{"compound": "Ba2Ge2Se5(110) surface", "space_group": "Pnma", "method": "r2SCAN+rVV10", "E_surf [J m⁻²]": 0.49}